Calculated properties

PdTa2 (P4/nmm) was studied in rVV10, where its lowest zone-center optical phonon frequency (negative if imaginary) equals 80.48 cm-1.